{"compound": "P diffusion along the (10-13)[1-210] symmetric tilt grain boundary in hcp Ru", "method": "r2SCAN", "remark": "this method missed its lab check", "energy penalty for substitutional occupancy by P relative to its most stable state there [eV]": 0.00, "energy of substitutional P paired with an Ru-site vacancy, relative to the lowest-energy P state there [eV]": 1.38, "energy of the P interstitial/interstitialcy relative to the lowest-energy P configuration there [eV]": 0.26}